DFT results

| Formula | Symmetry | Case | Theory | Calculated energy gap [eV] | experiment |
|---|---|---|---|---|---|
| NiSc2As | #38 | (010) face, slab thickness = 9.1 Å | r2SCAN+rVV10 | 0.0 | - |
| Ta4WC5 | - | (100) film, about 14 Å thick ({211} on the underlying cubic axes) | HSE06 | 0.0 | - |
| MnCo4Ga5 | P4/mmm | (110) surface, 7.9 Å film | LDA | 0.0 | - |
| HgO (mercury(II) oxide) | #15 | - | HSE06+D3(BJ) | 2.3 | HgO (Pnma): band gap = 2.19 eV (photoconductivity) |